Simulation summary

A neutral Sn atom on Si's site in clean strained Si(001)-(2×1), ε∥ = +1.5% (2.44 nm² cell) was studied in r2SCAN+rVV10 (remark: this method missed its lab check; includes a rearrangement of the surface), where its E_seg, 9th → 3rd layer, under a dimer row (negative if favorable) equals -0.09 eV.
A neutral Ga atom on Si's site in clean Si(001) (2×1) with two atomic layers of Ge on top (2.36 nm² cell) was studied in r2SCAN+rVV10 (remark: this method missed its lab check; includes a rearrangement of the surface), where its E_seg, 9th → 3rd layer, under a dimer row (negative if favorable) equals -0.45 eV.